{"compound": "(1 0 0) UOS surface", "space_group": "P4/nmm", "system": "slab thickness = 7.5 Å", "method": "PBEsol", "remark": "doubtful", "work function φ [eV]": 3.90}